compound & system & theory & remark & nuclear quadrupole coupling constant C_Q of ⁷¹Ga [MHz] & η (EFG) \\
\hline
amorphous InGaZnO4 of low density (4.75 g/cm³) & Ga atom (bonded to 4 O; 2.83 Å from the defect) at an O vacancy (charge +2; the missing O was bonded to 1 In and 2 Ga; nearest metals In at 2.5 Å, Ga at 2.6 Å, Ga at 2.8 Å, Zn at 3.3 Å and Zn at 3.3 Å) & r2SCAN meta-GGA & such values missed their lab check; a learned potential made the glass & -24.4 & 0.87 \\